Computed values

Calculations on P-6m2 WN(0001) on Fm-3m ZrO2(111) with r²SCAN+rVV10 yield a shortest distance across of 2.15 Å and an interface dipole of 1.24 eV.

Calculations on cubic CdS (110) deposited on CuInSe2 (110) with r²SCAN+rVV10 yield a work of separation of 1.11 J/m², a shortest distance across of 2.25 Å and an interface dipole of 0.00 eV.

Calculations on the ZnSe–MgS0.875Te0.125 heterointerface, strained to GaAs (001) with HSE06+SOC yield an electron barrier from the first layer into the second of 0.499 eV, a hole barrier from the first layer into the second of 0.584 eV, a computed first layer's gap of 2.318 eV and a computed second layer's gap of 3.401 eV.

Calculations on a Li contact to c-BN (001) with r²SCAN with HSE06 band edges (remark: this method failed its lab check) yield an electron barrier of 2.99 eV and a hole barrier of 2.79 eV.

With r²SCAN with HSE06 band edges, we obtain for a CoSi2 contact to AlN (0001) (remark: this method failed its lab check) an electron barrier of 2.62 eV and a hole barrier of 2.99 eV.

With r²SCAN+rVV10, we obtain for Pm-3m TmMg(111) on Cmce Ba5Sb4(201) a shortest distance across of 3.01 Å and an interface dipole of 0.08 eV.

Calculations on LaGaO3 (001) deposited on ZnTe (110) with r²SCAN+rVV10 yield a work of separation of 0.67 J/m², a shortest distance across of 1.97 Å and an interface dipole of -0.49 eV.

With r²SCAN+rVV10, we obtain for Pd2B (010) deposited on CaTe (100) a shortest distance across of 2.85 Å and an interface dipole of 1.15 eV.

Calculations on Sc0.7Y0.3O1.5 in contact with 4H-SiC with dielectric-dependent PBE0 (remark: a learned potential made the glass) yield a computed insulator gap of 5.824 eV.

With r²SCAN+rVV10, we obtain for Fm-3m Co2MnSi(110) on Fm-3m Pd(110) a work of separation of 4.29 J/m², a shortest distance across of 2.44 Å and a contact potential of -0.09 eV.

With DFT (r2SCAN), we obtain for Y0.8Sc0.2O0.91N0.39 in contact with 4H-SiC (remark: a learned potential made the glass) an insulator density of 4.693 g/cm³ and an insulator's optical permittivity of 4.667.

With r²SCAN+rVV10, we obtain for Pm-3m CsPbF3(100) on I4/mmm Ca4Sb2O(001) a work of separation of 0.83 J/m², a shortest distance across of 2.29 Å and an interface dipole of -2.93 eV.

Calculations on Sb in place of Si at the interface of ScSi(010) on Si(001) (1.69×10¹⁴ per cm²) with DFT (r2SCAN) (remark: a lone dopant may differ; an idealized interface; this method failed its lab check) yield a segregation energy (from the interior of ScSi) of -0.33 eV and a partition energy (inside ScSi less inside Si) of -0.74 eV.

With r²SCAN+rVV10, we obtain for PtSn (10-10) deposited on MgAl2Se4 (0001) a shortest distance across of 3.34 Å and an interface dipole of 0.44 eV.

With r²SCAN+rVV10 with HSE06 band edges, we obtain for Ti2C (111) on HfS2 (0001) (remark: this method failed a lab check: a barrier's change between two metals on one substrate) an electron barrier of 0.27 eV and a hole barrier of 1.58 eV.

With r²SCAN+rVV10, we obtain for AgMg (110)/ZrO2 (−111) (baddeleyite structure) a spacing of 1.78 Å.